| crystal | case | method | remark | Hf 4f7/2 core-level shift with respect to the substrate line [eV] | Hf 4f7/2 core-level shift excluding final-state screening, relative to the same line of the substrate [eV] | final-state (screening) contribution to the Hf 4f7/2 binding energy shift from the substrate line [eV] |
|---|---|---|---|---|---|---|
| hydroxylated monoclinic HfO₂ (001) facet with 7.6 μ-OH groups per nm² | surface Hf atom (bonded to 6 O, and to N of the adsorbate; 1.0 Å below the adsorbate-free surface's top heavy atom) beside reacted Hf(NMe2)4 (turned into C8H25HfN4 (with H from the slab, on Hf and O)), coverage 0.95 per nm² | r²SCAN ΔSCF on r²SCAN+rVV10 geometries | its lab check passed, but had no case like this; other products may be lower; less sure for a transition metal in a compound | 0.05 | 0.04 | 0.01 |